Computed values

At the r²SCAN+rVV10 level, fluorinated α-Al₂O₃(0001) (15.3 bridging F/nm²) after adsorption of 4.4 HF/nm² (in-plane supercell area: 1.37 nm2) (remark: a rebuilt layer, which a real surface needn't reach; from a provisional projection) shows a mean F-Al ICOHP (added F bonded to 2 Al) of -5.03 eV and a mean F-Al bond order ICOBI (added F bonded to 2 Al) of 0.36.